Computed values

According to r2SCAN, Ti4O5 (I4/m) (-1% biaxial strain parallel to (001)) has an out-of-plane strain ε⊥ for the (001) orientation of 0.444 %.
According to PBEsol, IrMn (P4/mmm) (+1% biaxial strain parallel to (001)) has an out-of-plane strain ε⊥ for the (001) orientation of -0.825 %.